r²SCAN+rVV10//rev-vdW-DF2 run on the reaction Co(CH2CHCH2)* + O* → Co(CH2CHCH)* + OH* on Co(0001) (remark: this method puts whole depositions too far uphill) finished: reaction energy (each species adsorbed separately) = -0.12 eV